formula, space group, case, method, theoretical band gap E_g [eV], measured
Ag3Ta, Pm-3m, -, DFT-r2SCAN, 0.00, -
CaO8Rb2Se2, R-3m, on the lattice of Rb2PbSe2O8, revTPSS, 3.88, -
Na3GaI4, I4/mmm, -, DFT-HSE06, 2.76, -
AlNi2Ti, Fm-3m, -, DFT-HSE06, 0.00, "band gap 0 eV (Heusler, a metal, no gap)"